Simulation summary

Mn2Co3Si [P6_3/mmc, no. 194] was studied in optB86b-vdW (remark: doubtful: it includes the strain energy of another functional's geometry), where its energy of formation equals -0.11 eV per atom.